Relaxed structures from a DFT study of interstitial H near the interface of amorphous Al2O3 on β-Ga2O3(-201)

They can include metastable forms and reference structures, such as a clean host or a free molecule. Learned potentials proposed many of the starting structures, and made any amorphous part.

A periodic cell (Al48Ga60HO162, charge -1), relaxed in r2SCAN:
271
Lattice="10.5862 0 0 0.3246 10.5813 0 0 0 25.3893" pbc="T T T"
Al 0.469 9.941 0.028
Ga 5.975 8.7 0.133
Ga 3.695 6.655 0.238
Ga 7.839 0.164 0.413
Ga 9.889 2.252 0.357
Ga 1.706 4.238 0.444
O 5.467 6.95 0.746
O 3.405 4.849 0.773
O 1.002 2.663 1.04
O 0.434 5.535 1.033
O 7.626 9.085 0.995
O 8.404 6.145 1.136
O 4.776 9.973 1.068
O 9.599 0.481 1.154
O 6.667 1.456 1.229
O 3.888 1.915 1.23
O 6.207 4.035 1.152
O 2.608 7.713 1.243
O 8.78 3.399 1.344
O 10.497 8.511 1.278
O 1.854 10.438 1.287
Ga 6.457 5.893 2.02
Ga 4.346 3.77 2.09
Ga 2.083 1.608 2.229
Ga 1.048 7.196 2.237
Ga 8.697 8.035 2.182
Ga 3.212 9.281 2.168
Ga 5.064 0.802 2.435
Ga 7.272 2.908 2.499
Ga 9.372 4.961 2.474
Ga 10.849 10.119 2.629
O 2.757 3.226 3.127
O 4.937 5.323 3.104
O 7.123 7.372 3.124
O 9.902 6.726 3.236
O 3.317 0.383 3.285
O 5.509 2.527 3.325
O 7.668 4.644 3.346
O 2.085 6.035 3.398
O 4.297 8.188 3.386
O 1.5 8.837 3.388
O 9.262 9.457 3.43
O 0.632 1.088 3.463
O 10.528 3.924 3.522
O 6.468 10.252 3.479
O 8.342 1.762 3.57
Ga 3.79 6.501 3.972
Ga 5.991 8.534 4.023
Ga 1.661 4.369 4.069
Ga 7.798 0.104 4.161
Ga 10.019 2.271 4.16
Ga 9.752 6.887 5.125
Ga 3.192 0.522 5.158
Ga 5.376 2.65 5.2
Ga 7.56 4.773 5.211
Ga 1.381 8.955 5.243
O 4.899 0.953 5.708
O 7.081 3.078 5.741
O 9.273 5.203 5.714
O 0.853 7.276 5.731
O 3.07 9.428 5.743
O 4.216 3.847 5.93
O 1.484 4.49 5.932
O 6.402 5.968 5.934
O 3.661 6.612 5.871
O 8.602 8.062 5.937
O 5.857 8.716 5.901
O 7.685 0.265 5.997
O 2.055 1.719 5.955
O 9.868 2.393 5.999
O 10.788 10.171 5.968
Ga 4.849 5.383 6.94
Ga 4.095 8.352 6.95
Ga 0.502 1.133 6.984
Ga 8.103 2.028 7.02
Ga 2.675 3.253 6.969
Ga 10.287 4.145 6.992
Ga 1.896 6.234 6.962
Ga 7.05 7.49 6.954
Ga 9.232 9.588 6.982
Ga 6.251 10.482 6.98
O 9.316 0.772 8.006
O 6.545 1.441 8.018
O 0.917 2.896 7.998
O 8.732 3.569 8.025
O 3.103 5.016 7.988
O 0.35 5.657 8.017
O 5.278 7.12 7.979
O 2.527 7.776 7.97
O 7.458 9.226 7.992
O 4.713 9.888 7.993
O 1.531 0.068 8.23
O 3.713 2.194 8.216
O 5.883 4.324 8.218
O 8.075 6.427 8.223
O 10.26 8.527 8.231
Ga 3.234 0.506 8.765
Ga 5.398 2.646 8.792
Ga 7.571 4.76 8.806
Ga 9.773 6.846 8.795
Ga 1.377 8.958 8.775
Ga 0.782 3.035 9.849
Ga 5.165 7.242 9.838
Ga 7.34 9.351 9.848
Ga 9.19 0.899 9.855
Ga 2.971 5.141 9.85
O 0.291 1.356 10.442
O 2.476 3.465 10.437
O 9.023 9.805 10.447
O 4.656 5.583 10.463
O 6.847 7.681 10.455
O 3.109 0.635 10.64
O 10.209 4.224 10.65
O 3.998 8.426 10.63
O 1.243 9.084 10.648
O 6.181 10.557 10.629
O 8.035 2.096 10.654
O 5.282 2.767 10.669
O 7.46 4.885 10.688
O 1.819 6.323 10.678
O 9.652 6.979 10.675
Ga 1.344 0.267 11.63
Ga 6.47 1.515 11.636
Ga 4.629 9.971 11.614
Ga 3.521 2.399 11.668
Ga 8.659 3.644 11.652
Ga 5.687 4.517 11.707
Ga 0.25 5.751 11.679
Ga 7.882 6.615 11.713
Ga 2.447 7.859 11.652
Ga 10.076 8.722 11.665
O 4.722 1.16 12.728
O 1.983 1.786 12.68
O 6.917 3.281 12.745
O 4.125 3.936 12.704
O 6.322 6.043 12.741
O 8.526 8.152 12.694
O 2.865 9.597 12.676
O 10.702 10.265 12.662
O 9.104 5.393 12.795
O 0.671 7.516 12.79
O 7.491 0.451 12.872
O 9.689 2.587 12.875
O 1.274 4.678 12.884
O 5.651 8.912 12.863
O 3.438 6.844 12.973
Ga 9.204 0.891 13.332
Ga 0.812 2.99 13.39
Ga 7.351 9.338 13.389
Ga 2.953 5.141 13.452
Ga 5.146 7.255 13.452
Al 2.773 9.715 14.43
Al 4.649 1.198 14.512
Al 6.863 3.36 14.519
Al 9.121 5.463 14.6
Al 0.542 7.617 14.581
O 6.274 1.75 15.036
O 4.424 10.147 14.974
O 8.507 3.847 15.125
O 10.751 5.955 15.138
O 1.275 0.219 15.166
O 9.067 0.977 15.19
O 0.726 2.91 15.24
O 5.65 4.507 15.225
O 2.142 8.216 15.156
O 2.856 5.035 15.277
O 8.005 6.653 15.333
O 5.318 7.351 15.318
O 7.245 9.471 15.251
O 3.509 2.29 15.372
O 9.975 8.731 15.395
Al 6.419 6.05 15.907
Al 1.841 1.696 16.005
Al 7.301 0.621 16.079
Al 4.038 3.887 16.077
Al 5.554 9.024 16.148
Al 9.634 2.697 16.209
Al 10.486 10.331 16.156
Al 1.328 5.137 16.441
Al 8.45 8.272 16.406
Al 2.319 8.279 16.945
O 5.637 0.093 17.086
O 0.089 1.349 17.129
O 7.967 2.176 17.138
O 10.43 4.158 17.203
O 8.724 10.168 17.214
O 6.743 8.058 17.335
O 3.928 9.004 17.257
O 6.928 5.224 17.395
O 1.492 6.759 17.356
O 2.584 1.01 17.549
O 2.62 4.16 17.455
O 1.016 9.418 17.462
O 5.075 3.505 17.653
O 9.295 7.183 17.705
Al 4.058 0.089 17.878
Al 6.939 3.395 18.025
Al 1.052 0.395 18.28
Al 8.194 5.944 18.369
Al 3.809 4.123 18.71
Al 0.306 7.439 18.672
Al 7.811 0.592 18.75
Al 10.19 4.101 18.933
O 8.413 4.24 19.04
Al 6.636 8.303 19.095
O 6.585 1.954 19.197
O 4.318 0.399 19.645
O 10.67 5.752 19.552
O 2.089 7.903 19.624
O 4.197 5.559 19.664
O 7.473 6.823 19.728
O 4.922 8.331 19.692
O 7.541 9.683 19.672
O 9.152 0.735 19.845
O 0.49 2.887 19.85
O 10.28 8.603 19.911
O 1.17 0.168 19.952
O 3.558 2.96 20.035
Al 3.595 7.18 20.084
Al 5.127 1.936 20.213
H 6.902 3.833 20.625
Al 1.959 3.08 20.82
Al 4.381 9.673 20.789
Al 9.044 9.661 20.847
Al 10.539 1.29 20.889
O 5.977 3.837 20.917
Al 1.208 9.101 20.86
Al 5.041 5.408 21.34
Al 0.327 5.836 21.296
Al 8.008 6.565 21.406
O 1.686 4.682 21.639
O 9.227 5.267 21.824
O 4.095 6.905 21.781
O 2.901 9.428 21.77
O 5.406 1.558 21.938
O 1.595 1.831 21.943
O 8.641 8.098 21.931
O 10.588 10.27 21.894
O 0.893 7.348 21.983
O 5.564 9.362 22.041
O 6.42 6.288 22.08
O 9.509 2.248 22.204
O 7.816 0.055 22.265
O 4.302 4.363 22.62
Al 6.166 0.116 22.726
Al 5.61 3.132 22.844
Al 5.5 7.71 22.841
Al 8.918 3.756 22.913
Al 2.671 4.765 23.149
Al 9.261 0.68 23.21
O 7.201 3.716 23.463
Al 3.102 9.435 23.568
Al 1.75 1.732 23.679
Al 0.996 7.379 23.725
Al 8.641 8.303 23.697
O 6.927 7.996 23.98
O 3.075 0.555 24.083
O 2.101 3.418 24.123
O 2.236 6.156 24.152
O 9.879 7.051 24.217
O 4.287 8.209 24.157
O 1.522 8.97 24.237
O 0.244 1.038 24.327
O 5.289 2.436 24.434
O 9.789 4.181 24.38
O 9.417 9.753 24.37
O 6.209 10.53 24.464
O 8.277 1.685 24.639
Al 4.503 0.963 25.169
Al 6.858 2.884 25.201
Al 9.609 5.673 25.295

A periodic cell (Al48Ga60HO162, charge +1), relaxed in HSE06:
271
Lattice="10.5862 0 0 0.3246 10.5813 0 0 0 25.3893" pbc="T T T"
Al 0.47 9.956 0.029
Ga 5.977 8.712 0.13
Ga 3.684 6.675 0.235
Ga 7.846 0.17 0.423
Ga 9.887 2.267 0.367
Ga 1.7 4.255 0.432
O 3.39 4.869 0.801
O 5.457 6.963 0.761
O 7.618 9.101 1.017
O 1.003 2.685 1.057
O 0.425 5.544 1.058
O 4.773 9.98 1.097
O 9.604 0.487 1.17
O 3.89 1.926 1.248
O 6.21 4.039 1.169
O 8.404 6.153 1.168
O 6.663 1.46 1.255
O 2.614 7.714 1.283
O 10.493 8.514 1.311
O 1.854 10.445 1.315
O 8.805 3.405 1.4
Ga 6.451 5.908 2.021
Ga 4.341 3.782 2.092
Ga 2.078 1.621 2.235
Ga 8.695 8.048 2.189
Ga 3.214 9.295 2.173
Ga 1.044 7.206 2.251
Ga 5.067 0.814 2.433
Ga 7.272 2.919 2.499
Ga 9.371 4.966 2.488
Ga 10.849 10.125 2.63
O 2.758 3.237 3.146
O 4.933 5.337 3.11
O 7.115 7.386 3.134
O 3.317 0.399 3.3
O 5.508 2.539 3.34
O 9.898 6.731 3.262
O 7.667 4.653 3.367
O 2.08 6.045 3.423
O 4.294 8.2 3.409
O 1.49 8.848 3.41
O 9.257 9.473 3.441
O 0.623 1.1 3.47
O 6.463 10.268 3.501
O 8.333 1.778 3.596
O 10.525 3.938 3.554
Ga 3.785 6.514 3.965
Ga 5.989 8.552 4.017
Ga 1.657 4.377 4.069
Ga 7.796 0.118 4.162
Ga 10.012 2.28 4.157
Ga 9.764 6.881 5.141
Ga 3.201 0.519 5.165
Ga 5.386 2.647 5.207
Ga 7.568 4.768 5.223
Ga 1.388 8.954 5.256
O 4.904 0.956 5.71
O 7.084 3.079 5.748
O 9.276 5.204 5.721
O 0.861 7.276 5.735
O 3.076 9.428 5.744
O 1.502 4.486 5.932
O 3.676 6.605 5.866
O 5.871 8.707 5.896
O 7.693 0.258 5.999
O 2.07 1.71 5.973
O 9.879 2.39 6.001
O 4.232 3.838 5.952
O 6.417 5.958 5.957
O 8.617 8.052 5.954
O 10.801 10.163 5.99
Ga 4.856 5.382 6.949
Ga 4.102 8.351 6.946
Ga 0.508 1.133 6.991
Ga 8.109 2.027 7.021
Ga 2.683 3.251 6.976
Ga 10.293 4.142 6.994
Ga 1.903 6.232 6.961
Ga 7.058 7.49 6.961
Ga 9.237 9.587 6.99
Ga 6.259 10.482 6.979
O 2.525 7.784 7.948
O 9.317 0.777 8.008
O 6.543 1.449 8
O 0.92 2.901 7.998
O 8.729 3.577 8.008
O 3.106 5.023 7.989
O 0.347 5.663 7.997
O 5.278 7.125 7.978
O 7.459 9.228 7.992
O 4.714 9.896 7.971
O 1.544 0.061 8.223
O 3.724 2.188 8.212
O 5.894 4.318 8.217
O 8.087 6.422 8.219
O 10.272 8.52 8.224
Ga 3.24 0.505 8.764
Ga 5.403 2.645 8.792
Ga 7.576 4.761 8.805
Ga 9.779 6.846 8.794
Ga 1.383 8.959 8.774
Ga 5.175 7.236 9.845
Ga 9.201 0.892 9.864
Ga 0.795 3.027 9.858
Ga 2.984 5.134 9.86
Ga 7.351 9.345 9.856
O 0.309 1.343 10.411
O 2.493 3.454 10.409
O 4.674 5.571 10.434
O 6.862 7.669 10.426
O 9.039 9.793 10.417
O 3.125 0.622 10.627
O 8.045 2.088 10.645
O 10.222 4.216 10.641
O 4.011 8.417 10.626
O 1.259 9.072 10.634
O 6.192 10.549 10.622
O 5.297 2.755 10.658
O 7.476 4.875 10.674
O 1.833 6.316 10.673
O 9.67 6.969 10.662
Ga 1.353 0.263 11.628
Ga 6.481 1.509 11.642
Ga 4.64 9.966 11.62
Ga 3.531 2.395 11.667
Ga 8.669 3.638 11.654
Ga 5.696 4.512 11.707
Ga 0.26 5.745 11.683
Ga 7.891 6.61 11.711
Ga 2.457 7.853 11.657
Ga 10.084 8.717 11.662
O 1.981 1.794 12.641
O 10.7 10.273 12.624
O 4.728 1.157 12.719
O 6.924 3.279 12.735
O 4.123 3.944 12.667
O 6.321 6.05 12.703
O 8.522 8.159 12.659
O 2.871 9.593 12.666
O 9.113 5.392 12.781
O 0.676 7.515 12.782
O 5.67 8.9 12.844
O 7.51 0.437 12.851
O 9.705 2.57 12.851
O 1.29 4.664 12.866
O 3.455 6.83 12.959
Ga 9.213 0.887 13.341
Ga 0.818 2.985 13.392
Ga 7.359 9.335 13.398
Ga 2.959 5.135 13.456
Ga 5.157 7.253 13.454
Al 2.783 9.707 14.43
Al 4.66 1.188 14.517
Al 6.875 3.354 14.521
Al 9.134 5.458 14.599
Al 0.548 7.615 14.587
O 6.287 1.74 15.018
O 4.436 10.135 14.954
O 8.524 3.84 15.103
O 10.765 5.95 15.125
O 2.148 8.211 15.15
O 1.284 0.211 15.15
O 9.075 0.965 15.186
O 0.731 2.888 15.228
O 5.663 4.502 15.217
O 7.256 9.467 15.247
O 2.863 5.017 15.27
O 8.018 6.647 15.321
O 5.343 7.346 15.305
O 3.518 2.282 15.369
O 9.979 8.729 15.393
Al 6.437 6.044 15.906
Al 1.845 1.679 16.002
Al 7.306 0.622 16.087
Al 4.045 3.879 16.089
Al 9.645 2.693 16.209
Al 5.565 9.018 16.15
Al 10.49 10.326 16.163
Al 8.457 8.269 16.415
Al 1.345 5.141 16.45
Al 2.321 8.283 16.944
O 5.637 0.088 17.073
O 0.099 1.342 17.121
O 7.971 2.184 17.12
O 10.454 4.149 17.198
O 3.935 8.998 17.246
O 8.723 10.172 17.218
O 6.751 8.055 17.335
O 6.941 5.223 17.388
O 1.492 6.765 17.355
O 2.59 0.998 17.543
O 2.648 4.179 17.454
O 1.022 9.421 17.458
O 5.087 3.515 17.657
O 9.297 7.183 17.709
Al 4.063 0.079 17.874
Al 6.951 3.396 18.02
Al 1.059 0.393 18.279
Al 8.197 5.945 18.371
Al 3.826 4.13 18.719
Al 0.309 7.434 18.68
Al 7.806 0.58 18.765
Al 10.194 4.1 18.927
O 8.42 4.24 19.028
Al 6.64 8.295 19.098
O 6.588 1.955 19.193
O 4.32 0.392 19.643
O 10.665 5.75 19.556
O 2.095 7.904 19.633
O 4.201 5.56 19.688
O 7.475 6.816 19.732
O 4.927 8.328 19.703
O 7.543 9.674 19.681
O 9.137 0.728 19.868
O 0.483 2.889 19.859
O 10.289 8.6 19.92
O 1.16 0.175 19.952
O 3.561 2.959 20.036
Al 3.598 7.18 20.099
Al 5.129 1.928 20.211
H 6.893 3.829 20.637
Al 1.957 3.078 20.818
Al 4.381 9.67 20.791
Al 10.532 1.292 20.893
O 5.977 3.835 20.945
Al 1.213 9.108 20.85
Al 9.049 9.656 20.852
Al 0.322 5.83 21.298
Al 5.043 5.41 21.355
Al 8.008 6.561 21.409
O 1.683 4.678 21.644
O 9.225 5.263 21.843
O 4.098 6.907 21.799
O 2.899 9.428 21.773
O 5.414 1.556 21.941
O 1.59 1.839 21.949
O 8.646 8.091 21.933
O 10.588 10.271 21.906
O 0.894 7.329 21.998
O 6.422 6.294 22.092
O 5.542 9.37 22.066
O 9.503 2.247 22.232
O 7.814 0.031 22.303
O 4.302 4.369 22.639
Al 6.16 0.114 22.74
Al 5.609 3.134 22.838
Al 5.499 7.712 22.844
Al 8.914 3.758 22.934
Al 2.667 4.772 23.144
Al 9.265 0.677 23.213
O 7.195 3.708 23.488
Al 3.101 9.434 23.565
Al 1.741 1.74 23.678
Al 0.992 7.382 23.73
Al 8.64 8.323 23.687
O 6.926 8.012 23.988
O 3.061 0.556 24.098
O 2.088 3.431 24.131
O 2.236 6.153 24.18
O 9.875 7.066 24.239
O 4.28 8.2 24.18
O 1.527 8.966 24.259
O 0.243 1.048 24.35
O 5.276 2.437 24.438
O 9.767 4.186 24.418
O 9.418 9.761 24.395
O 6.193 10.533 24.485
O 8.274 1.698 24.678
Al 4.489 0.972 25.169
Al 6.839 2.88 25.194
Al 9.602 5.691 25.312

A periodic cell (Al48Ga60HO162, net moment 1 μB), relaxed in HSE06:
271
Lattice="10.5862 0 0 0.3246 10.5813 0 0 0 25.3893" pbc="T T T"
Al 0.471 9.947 0.024
Ga 5.975 8.692 0.11
Ga 3.678 6.665 0.214
Ga 9.873 2.275 0.324
Ga 7.844 0.154 0.423
Ga 1.69 4.239 0.437
O 3.375 4.862 0.815
O 5.449 6.951 0.769
O 7.612 9.085 1.021
O 0.984 2.675 1.07
O 0.393 5.513 1.055
O 4.767 9.96 1.103
O 9.602 0.477 1.168
O 3.883 1.912 1.243
O 6.201 4.02 1.168
O 8.393 6.136 1.157
O 6.655 1.44 1.263
O 2.616 7.697 1.29
O 10.492 8.5 1.313
O 1.853 10.433 1.319
O 8.812 3.39 1.408
Ga 6.453 5.894 2.009
Ga 4.34 3.769 2.082
Ga 2.074 1.609 2.225
Ga 1.04 7.198 2.245
Ga 8.694 8.032 2.176
Ga 3.218 9.284 2.163
Ga 5.069 0.801 2.418
Ga 7.272 2.906 2.482
Ga 9.381 4.952 2.467
Ga 10.845 10.118 2.622
O 2.759 3.223 3.15
O 4.936 5.323 3.114
O 7.118 7.372 3.137
O 3.319 0.392 3.299
O 5.507 2.53 3.338
O 9.897 6.721 3.256
O 7.672 4.643 3.36
O 2.075 6.037 3.426
O 4.292 8.193 3.417
O 1.486 8.84 3.409
O 9.256 9.461 3.441
O 0.624 1.087 3.477
O 6.459 10.261 3.507
O 8.328 1.772 3.601
O 10.523 3.936 3.564
Ga 3.785 6.503 3.953
Ga 5.991 8.541 4.009
Ga 10.011 2.273 4.146
Ga 1.659 4.366 4.065
Ga 7.796 0.108 4.154
Ga 9.768 6.882 5.13
Ga 3.206 0.521 5.157
Ga 5.391 2.647 5.197
Ga 7.573 4.769 5.208
Ga 1.392 8.956 5.25
O 4.906 0.959 5.714
O 7.086 3.083 5.749
O 9.277 5.208 5.723
O 0.862 7.279 5.736
O 3.078 9.432 5.746
O 1.508 4.487 5.931
O 3.681 6.604 5.862
O 5.877 8.706 5.894
O 7.699 0.258 5.996
O 2.078 1.712 5.974
O 9.885 2.391 5.996
O 4.241 3.838 5.953
O 6.427 5.958 5.957
O 8.626 8.053 5.955
O 10.809 10.164 5.992
Ga 4.864 5.384 6.945
Ga 4.111 8.353 6.939
Ga 0.515 1.137 6.987
Ga 8.117 2.031 7.014
Ga 2.691 3.254 6.975
Ga 10.3 4.146 6.986
Ga 1.911 6.235 6.955
Ga 7.066 7.491 6.958
Ga 9.245 9.59 6.987
Ga 6.267 10.485 6.974
O 2.534 7.787 7.946
O 9.325 0.784 8.005
O 6.553 1.452 7.997
O 0.928 2.907 7.995
O 8.738 3.58 8.005
O 3.115 5.029 7.988
O 0.356 5.667 7.995
O 5.287 7.13 7.976
O 7.469 9.234 7.991
O 4.723 9.898 7.969
O 1.555 0.067 8.22
O 3.735 2.193 8.211
O 5.904 4.323 8.215
O 8.097 6.427 8.218
O 10.283 8.526 8.222
Ga 3.251 0.509 8.761
Ga 5.415 2.65 8.79
Ga 7.587 4.766 8.803
Ga 9.79 6.852 8.792
Ga 1.394 8.964 8.771
Ga 5.189 7.252 9.844
Ga 9.213 0.91 9.863
Ga 0.806 3.043 9.855
Ga 2.998 5.151 9.858
Ga 7.365 9.362 9.855
O 0.323 1.358 10.403
O 2.507 3.469 10.401
O 4.689 5.586 10.429
O 6.878 7.684 10.419
O 9.055 9.808 10.411
O 3.14 0.634 10.622
O 8.057 2.108 10.638
O 10.235 4.235 10.636
O 4.026 8.435 10.624
O 1.275 9.088 10.631
O 6.206 10.568 10.617
O 5.312 2.769 10.654
O 7.49 4.891 10.671
O 1.848 6.335 10.671
O 9.686 6.988 10.659
Ga 1.369 0.28 11.625
Ga 6.497 1.527 11.646
Ga 4.657 9.983 11.623
Ga 3.548 2.412 11.662
Ga 8.682 3.656 11.656
Ga 5.714 4.531 11.709
Ga 0.274 5.765 11.684
Ga 7.905 6.633 11.71
Ga 2.472 7.873 11.662
Ga 10.1 8.737 11.664
O 1.996 1.814 12.628
O 10.716 10.294 12.618
O 4.745 1.177 12.714
O 6.943 3.302 12.736
O 4.138 3.964 12.656
O 6.334 6.074 12.696
O 8.536 8.182 12.655
O 2.889 9.613 12.665
O 7.533 0.451 12.84
O 9.726 2.584 12.835
O 9.133 5.421 12.772
O 0.696 7.542 12.784
O 5.695 8.916 12.836
O 1.31 4.681 12.855
O 3.477 6.848 12.953
Ga 9.231 0.905 13.348
Ga 0.834 3.002 13.388
Ga 7.379 9.357 13.413
Ga 2.978 5.153 13.454
Ga 5.175 7.276 13.463
Al 2.807 9.735 14.434
Al 4.683 1.213 14.519
Al 6.903 3.383 14.533
Al 9.157 5.497 14.595
Al 0.574 7.649 14.599
O 4.462 10.156 14.938
O 6.31 1.763 14.998
O 1.311 0.244 15.144
O 8.56 3.879 15.075
O 0.205 5.981 15.114
O 9.1 0.984 15.184
O 0.751 2.905 15.214
O 5.684 4.531 15.21
O 2.175 8.243 15.156
O 2.893 5.042 15.261
O 8.033 6.678 15.315
O 5.36 7.377 15.308
O 7.281 9.495 15.254
O 3.542 2.309 15.363
O 10 8.761 15.399
Al 6.454 6.073 15.913
Al 1.868 1.71 16.007
Al 7.323 0.677 16.111
Al 4.075 3.9 16.103
Al 9.662 2.733 16.207
Al 5.581 9.058 16.163
Al 10.513 10.36 16.172
Al 1.383 5.168 16.446
Al 8.474 8.302 16.425
Al 2.35 8.321 16.959
O 5.654 0.13 17.056
O 0.123 1.375 17.12
O 7.988 2.26 17.06
O 10.512 4.174 17.179
O 8.734 10.212 17.234
O 1.518 6.795 17.341
O 6.768 8.088 17.337
O 3.962 9.05 17.251
O 2.681 4.199 17.434
O 6.938 5.258 17.392
O 2.615 1.032 17.545
O 1.05 9.463 17.451
O 5.111 3.525 17.665
O 9.324 7.2 17.701
Al 4.104 0.138 17.909
Al 6.988 3.411 18.069
Al 1.087 0.429 18.285
Al 8.218 5.957 18.354
Al 3.835 4.128 18.729
Al 0.341 7.427 18.685
Al 7.808 0.547 18.816
Al 10.238 4.115 18.909
O 8.485 4.266 18.954
Al 6.645 8.281 19.109
O 6.636 1.928 19.165
O 10.72 5.753 19.55
O 2.12 7.909 19.623
O 4.377 0.445 19.66
O 4.192 5.57 19.672
O 7.497 6.815 19.718
O 4.939 8.349 19.706
O 7.56 9.643 19.701
O 9.152 0.696 19.893
O 0.474 2.882 19.858
O 10.315 8.587 19.92
O 1.173 0.176 19.953
O 3.502 2.947 20
Al 3.625 7.186 20.115
Al 5.217 2.058 20.273
Al 1.949 3.076 20.817
Al 1.242 9.104 20.846
Al 4.424 9.716 20.793
Al 10.541 1.275 20.907
Al 9.071 9.615 20.865
O 5.813 3.723 20.975
H 7.711 3.475 21.148
Al 0.346 5.837 21.299
Al 5.038 5.315 21.35
Al 8.006 6.513 21.393
O 1.68 4.669 21.661
O 9.273 5.285 21.85
O 4.109 6.875 21.799
O 2.928 9.431 21.763
O 1.593 1.828 21.949
O 8.653 8.051 21.922
O 10.612 10.237 21.916
O 5.41 1.483 21.975
O 0.925 7.336 22.001
O 6.425 6.248 22.07
O 5.557 9.328 22.077
O 9.539 2.197 22.26
O 8.154 10.557 22.322
Al 6.17 0.075 22.75
Al 5.599 3.134 22.785
O 4.292 4.413 22.763
Al 5.499 7.657 22.82
Al 8.853 3.731 22.852
Al 9.276 0.64 23.216
Al 2.649 4.763 23.167
O 7.17 3.708 23.531
Al 3.11 9.413 23.553
Al 1.738 1.724 23.673
Al 0.983 7.375 23.734
Al 8.636 8.299 23.67
O 6.927 7.973 23.984
O 3.052 0.533 24.101
O 2.055 3.414 24.145
O 2.204 6.14 24.209
O 9.87 7.043 24.238
O 4.278 8.167 24.181
O 1.536 8.953 24.264
O 0.247 1.024 24.36
O 5.262 2.41 24.419
O 9.721 4.137 24.389
O 9.427 9.727 24.4
O 6.191 10.497 24.499
O 8.258 1.665 24.679
Al 4.485 0.963 25.151
Al 6.813 2.871 25.162
Al 9.576 5.647 25.28
